HSE06 ΔSCF on r2SCAN geometries gives an O atom (neighbours In at 2.07 Å (which has 4 O), In at 2.13 Å (4 O), In at 2.26 Å (5 O), In at 2.29 Å (5 O); 3.95 Å from the defect) at an O vacancy (charge +2; the missing O was bonded to 4 In; nearest metals In at 2.2 Å, In at 2.3 Å, In at 2.3 Å, In at 2.7 Å and In at 3.6 Å) in amorphous In2O3 (a-In2O3) (remark: not checked against measurements; a learned potential made the glass; includes a lasting rearrangement of the glass; without the cell's charged background, about 0.2 eV higher per unit of positive charge) a core-level O 1s binding-energy shift (relative to its element's mean in the defect-free film) of 1.10 eV.
LAK on r2SCAN geometries gives F-doped β-Ga2O3 (C2/m, 2.78% of O sites substituted, 1.6×10²¹ cm⁻³) (ordered array of neutral impurities, 3 nearest-neighbor Ga of which 1 tetrahedral, pure host's r2SCAN lattice, local symmetry C_s, spin-orbit coupling neglected) (remark: not checked against measurements; another form is close in energy, and other methods may prefer it) a dopant scattering potential for electrons (rms matrix element times cell volume, between states 0.67 Å⁻¹ apart and 1.21 eV from the band edge) of 49 eV Å³.
r2SCAN+rVV10 gives CH2F2 adsorbed on Cl-terminated Si(100)-(2×1) with one Cl per dimer atom (molecular adsorption, coverage 0.85 nm⁻²) a net Bader charge on the adsorbate of -0.01 e and a vacuum level shift on adsorption of 0.25 eV.
HSE06 on r2SCAN geometries predicts that an O atom (bonded to 3 Zn at 1.90 to 1.94 Å) (the higher in coupling of 2 such) in amorphous gallium-zinc oxide (1:5 Ga:Zn) (defect-free, melt-quenched sample 1) (remark: such values missed their lab check; a learned potential made the glass) has a quadrupole coupling C_Q of ¹⁷O of 4.66 MHz.
HSE06+rVV10 on r2SCAN+rVV10 geometries gives Ta single atom on pristine 2D hexagonal bilayer SiO2, free-standing (remark: the same calculation in r2SCAN+rVV10 missed its lab check) a binding energy (at its deepest site, against the free atom, positive if bound) of 1.82 eV.
DFT (r2SCAN) gives polar orthorhombic (Pca21) Hf0.5Zr0.5O2 with Yb on 12.5% of the cation sites and compensating vacancies on 3.12% of the O sites (stress-free, one quasi-random Hf14Zr14Yb4O62 cell) (remark: not checked against measurements) a mean optical permittivity of 4.71.
r2SCAN-D4/SMD//B3LYP-D4 gives Si–O bond breaking mediated by two HF in the SiO2 model compound Si(OSiH3)F2-OSiH3 in water (3 additional explicit water molecules, 1 M preassociated etchant, alternative associative pathway, not the lowest path found) (remark: this method missed its lab check) a Gibbs energy barrier at 25 °C (largest rise from the reactants or any minimum reached first) of 44.8 kJ/mol.
r2SCAN+rVV10 predicts that the band of the rock of CH3 bonded to C (mixed with the rock of CH3 bonded to N; the highest in wavenumber of 3 such; 3 modes per cell) at the reacting site before the step O-H* + O-Hf(NEtMe)3* → (O)2Hf(NEtMe)2* + HNEtMe (earlier: Hf(NEtMe)4 binds at O-H and loses NEtMe as HNEtMe) on OH-terminated amorphous SiO2 (4.1 OH nm⁻²) (1.5 nm² supercell) (remark: one small patch, and a learned potential made the glass) has a share of the named motion in the band of 44 %.
r2SCAN-D4/SMD//B3LYP-D4 predicts that the aqueous reaction H2O2 + Hf(OH)3(OHf(OH)3) → Hf(OH)3(OOH) + Hf(OH)4 (undissociated molecules at 1 mol/L in pure water, no explicit solvent) (remark: checked against only a few measurements) has a Gibbs energy of reaction at 25 °C of -0.2 kJ/mol.
rev-vdW-DF2 predicts that CH3C(CH3)NCH/NiSi(111) with mixed Ni/Si termination has a net Bader charge on the adsorbate of -1.34 e, a work function change on adsorption (one adsorbate per 1.16 nm²) of -1.31 eV and a highest harmonic wavenumber of the adsorbate of 3044 cm-1.
r2SCAN on HSE06 geometries predicts that a complex of Si substituting for Ga and a vacancy on the Ga sublattice in GaN (charge -1, spin 1/2, about C1 symmetry, nucleus: N with 4 Ga at 1.94 to 1.96 Å, 2.97 Å from the atom with the most spin) has a quadrupole coupling eQVzz/h of ¹⁴N of -0.06 MHz and a net spin on the atom (in its Voronoi cell) of 0.037 electrons.
HSE06-D3//r2SCAN+rVV10 gives SiCl4 on the hydroxylated (0001) face of alpha-phase Al2O3 bearing 15.3 bridging OH nm⁻² (molecular adsorption, coverage 0.73 nm⁻²) (remark: not checked against measurements) an adsorption energy (negative if bound) of -0.58 eV.
harmonic transition-state theory on rev-vdW-DF2 gives POF3(a) → PF3(a) + O(a) on the Rh(211) facet (remark: this method missed its lab check on barriers) a log10 of the forward rate constant in s⁻¹ (200 °C) of 12.2, a log10 of the forward rate constant in s⁻¹ (300 °C) of 12.3, a log10 of the forward rate constant in s⁻¹ (400 °C) of 12.4, a log10 of the backward rate constant in s⁻¹ (300 °C, per site at unit coverages) of 6.6 and a log10 of the reaction probability per collision from the gas (300 °C) of 0.0.
DFT (r2SCAN) gives a Zn atom (bonded to 5 O; to 4 O without the defect; 3.61 Å from the defect) at an O vacancy (charge 0; the missing O was bonded to 2 In and 1 Ga; nearest metals Ga at 1.1 Å, In at 2.0 Å, In at 3.0 Å, Zn at 3.2 Å and In at 3.6 Å) in a-InGaZnO4 (cooling rate 270 K/ps) (remark: not checked against measurements; a learned potential made the glass; includes a lasting rearrangement of the glass; with the core hole its sign may differ) an initial-state Zn 1s binding-energy shift (relative to its element's mean in the defect-free film) of 0.04 eV and an initial-state Zn 1s binding-energy shift (relative to the same atom without the defect) of -0.30 eV.
PBE0-D3(BJ)//ωB97X-D3(BJ) gives the electron-attachment-induced fragmentation of vapor-phase GeF2Cl2 into GeFCl2⁻ and neutral F (remark: not checked against measurements) a thermochemical threshold energy at 0 K of 1.25 eV.
RPBE + a wind-force scattering model gives the jump of one host Zr atom into a neighboring Zr vacancy in ZrSi2 [Cmcm] (3.69 Å jump with fractional vector -1, 0, 0) (remark: the same calculation in r2SCAN missed its lab check; its sign is often wrong in transition metals) an electron-wind coefficient K, the wind's effective charge times the resistivity (negative if pushed along the electron flow) (current along the jump) of -218 μΩ cm.
r2SCAN+rVV10 predicts that a C atom (bonded to H and 2 C; C-C 1.35 to 1.46 Å; the lower in binding energy of 2 such) of gaseous 1-isopropylcyclopentadiene (iPrCpH) (isolated-molecule calculation) has a bond length C-H of 1.08 Å.
ωB97M-V//ωB97X-D3(BJ) predicts that gaseous PdBr⁺ (cation of: palladium monobromide) has a ground-state spin multiplicity of 3.
r2SCAN+rVV10 predicts that an interstitial O atom in ordered InAs0.25P0.75 [P-43m, no. 215] (ordered phase of the alloy) has a Bader charge of the O atom (defect charge 0) of -1.48 e.
HSE06 on r2SCAN geometries predicts that a Ga atom (bonded to 5 O; 2.72 Å from the defect) at interstitial H (charge +1; as a hydroxyl; nearest metals Ga at 2.4 Å, Ga at 2.4 Å, Ga at 2.7 Å, Ga at 2.7 Å and Ga at 2.7 Å) in amorphous Ga2O3 (a-Ga2O3) (remark: such values missed their lab check; a learned potential made the glass) has a quadrupole coupling C_Q of ⁷¹Ga of 16.6 MHz.
rev-vdW-DF2 predicts that CH2C* on the Mo/N-terminated β-Mo2N(001) surface (remark: this method missed its lab check) has a formation energy (against CH4(g) and H2(g)) of 1.20 eV.
rev-vdW-DF2 with spin-orbit coupling gives a vertical heterostructure of bottom MoSe2 (AbA), middle WSe2 (BcB) and top MoSe2 (AbA) monolayers (site order bottom to top, uppercase = anion, coherently strained layers) (remark: not checked against measurements) a valence band maximum relative to the vacuum above (at K) of -5.076 eV, a share of the valence band maximum on layer 1 from the bottom of 1 %, a share of the valence band maximum on layer 2 from the bottom of 98 %, a share of the valence band maximum on layer 3 from the bottom of 1 %, a conduction band minimum relative to the vacuum above (at 0.56 of the way from Γ to K) of -4.168 eV and a share of the conduction band minimum on layer 1 from the bottom of 35 %.
rev-vdW-DF2 predicts that the reaction SiCl2SiCl3* → SiCl3* + SiCl2* on Si-terminated tetragonal MoSi2(112) precovered with 3.2 CH per nm² (1.24 nm² surface supercell) (remark: this method missed its lab check on clean surfaces' barriers; the surface itself rearranges; the barrier may be too high, as the path starts above the reactants' lowest state) has a reverse activation barrier from the separately adsorbed products of 1.59 eV.
B2GP-PLYP-D3(BJ)//ωB97X-D3(BJ) gives dissociative electron attachment to gas-phase Ru(O2CH)2 producing Ru(O2CH)⁻ and O2CH (remark: not checked against measurements) a thermochemical threshold energy at 0 K of 3.49 eV.